r2SCANh predicts that Na2Se3 [Cmc21] has a calculated direct gap Eg,dir of 1.355 eV. HSE06 gives ordered Ge₀.₅Si₂.₅N₄ [I4̄] (-3% uniaxial deformation along [110]) a calculated bandgap energy of 5.19 eV. PBEsol predicts that ilmenite-type SnMgO₃ (+1.5% uniaxial deformation along [0001]) has a calculated direct gap Eg,dir of 2.878 eV. MACE-MPA-0+D3(BJ) (machine-learned potential) gives InF3 [Pm-3m] (-3% biaxial strain in the (110) plane, other dimensions held) (remark: without LO-TO splitting) an ω_max(Γ) of 633 cm^-1. LDA gives a sheet of MoWTe4 (-1.5% biaxial strain in its plane) a conduction band minimum below the vacuum level of 3.83 eV. LDA predicts that a nanosheet of ordered Sn₀.₅Ge₀.₅Se₂ has a conduction band minimum below the vacuum level of 5.65 eV. PBE gives a nanosheet of Si₃C₅ (-0.8% equibiaxial in-plane strain) a calculated direct gap Eg,dir of 1.034 eV. SevenNet-0 (machine-learned potential) predicts that PdTeSe [P2₁/c] (-0.8% uniaxial deformation along [001]) (remark: doubtful: this method may have relaxed the cell to another structure than the given one) has a volume of 22.7 Å³ per atom.